DFT results

At the r2SCAN meta-GGA level, interstitial O at the 31° (-5 -3 4)/(-3 2 1) asymmetric grain boundary in θ-CuAl2 (MLFF-screened site, rank 12 out of 88 counting from the most stable, areal solute concentration 0.91 atoms/nm²) (remark: not checked against measurements) shows a solute segregation energy with respect to its preferred site in bulk CuAl2 (negative = favourable) of 0.28 eV.